Calculated properties

- Ta2AgSb3 [P-4m2], neutral antimony vacancy (V(Sb)) (5-fold site), supercell of 24 atoms: DFT-PBEsol mean outward displacement of first-shell atoms from the defect site 0.052 Å, max. displacement of host atoms 0.089 Å
- CaC2-II [C2/c], (010) surface, 6.1 Å film: DFT-PBE theoretical band gap 1.86 eV
- Cs2Rb3KBr6 [Cmmm]: SevenNet-l3i5 (machine-learned potential) isotropic shear modulus μ (Hill approximation) 6.01 GPa, Young's modulus E in the Hill approximation 15.80 GPa, frequency of the highest optical mode at Γ in the computed cell 92.37 1/cm, enthalpy of mixing ΔH_mix from the P4/mmm end members CsRbBr2 and RbKBr2 5.314 meV per atom, Poisson's ratio (Hill) 0.313, vL (polycrystal) 2.430 km/s
- barium hafnium sulfide(11-20) [P3m1], film 6.7 angstroms in thickness: PET-OMat-S (machine-learned potential) surface energy -0.06 J m⁻²
- ordered TiNiGe0.5Si0.5(100) [Pmn21], film 7.3 angstroms in thickness: DFT-PBE work function 4.14 eV
- cadmium(II) chloride [R-3m], 2D slab, 1-layer slab: HSE06@PBE ionization potential 8.94 eV
- KF [Fm-3m], (001) surface, 16.3 Å film: HSE06@PBE ionization potential 7.79 eV [lab value: KF (Fm-3m): ionisation energy 10.44 eV (photoelectric threshold)]
- Ir3WO8 [Immm], aluminum on the iridium site (Al(Ir)) (site 1 of 2), 1 of 6 replaced: DFT-PBE substitutional energy -5.63 eV
- K2HCl(11-20) [R-3m], film 8.6 angstroms in thickness: DFT (r2SCAN) (remark: doubtful: it includes the strain energy of another functional's geometry) surface energy 0.29 J m⁻²
- nisbite (nickel diantimonide), bismuth on the antimony site (Bi(Sb)), 1 of 16 replaced: DFT-PBE DOS within ~0.4 eV of EF 0.458 states/eV per atom
- Al4CuIr [R-3m], silver on the iridium site (Ag(Ir)), 1 of 4 replaced: PET-OMat-S (machine-learned potential) substitutional energy 2.00 eV
- B3P2N [Cmc21]: PET-OMat-S (machine-learned potential) bulk elastic modulus 198 GPa